Ti3Pd6Sn in P-1 / r2SCAN meta-GGA / shortest Ti–Pd distance: 2.66 Å / shortest Pd–Sn distance: 2.70 Å
FeSn2 in Fm-3m / r2SCAN meta-GGA / shortest Fe–Sn distance: 2.77 Å
La-Y-Al compound LaY$_{5}$Al$_{3}$ in P$\bar{6}$2m, No. 189 / r2SCAN meta-GGA / shortest Y–Al distance: 2.99 Å / shortest La–La bond length: 3.00 Å / shortest Y–Y bond length: 3.25 Å
BaCd$_{2}$BiSb (barium cadmium bismuth antimonide) in P3m1, No. 156 / r2SCAN+rVV10 / shortest Cd–Sb distance: 2.92 Å / shortest Cd–Bi distance: 2.95 Å / shortest Ba–Sb distance: 3.50 Å
CFe$_{2}$Ge$_{2}$LaZr in Cm, No. 8 / r2SCAN meta-GGA / shortest Fe–C distance: 1.90 Å / shortest Zr–C distance: 2.39 Å / shortest Fe–Ge distance: 2.41 Å / shortest La–C distance: 2.74 Å
Sc-Zn-Ga compound Sc$_{3}$Zn$_{2}$Ga$_{3}$ in Cmcm, No. 63 / r2SCAN meta-GGA / shortest Zn–Ga distance: 2.45 Å / shortest Sc–Ga distance: 2.85 Å
Co-Al compound Co$_{2}$Al in Cmmm, No. 65 / r2SCAN meta-GGA / shortest Co–Co bond length: 2.41 Å / shortest Co–Al distance: 2.46 Å
Ag-Au compound Ag$_{8}$Au$_{3}$ in C2/m, No. 12 / r2SCAN meta-GGA / shortest Ag–Au distance: 2.89 Å / shortest Ag–Ag bond length: 2.90 Å